Simulation summary

r²SCAN run on Cr₂Cd₂C (P3̄m1) finished: min ω_opt(Γ) = 57 cm^-1, ω_max(Γ) without LO-TO splitting = 697 cm^-1
r²SCAN run on Li2CoN (Immm) finished: min ω_opt(Γ) = 258 cm^-1, ω_max(Γ) without LO-TO splitting = 901 cm^-1
r2SCAN+rVV10 run on MgCN₂ (R3̄m) finished: min ω_opt(Γ) = 263 cm^-1, highest zone-centre phonon wavenumber with the longitudinal-optical (LO) correction = 2286 cm^-1
r2SCAN+rVV10 run on ScCoPdIn (P4/nmm) finished: min ω_opt(Γ) = 88 cm^-1, ω_max(Γ) without LO-TO splitting = 254 cm^-1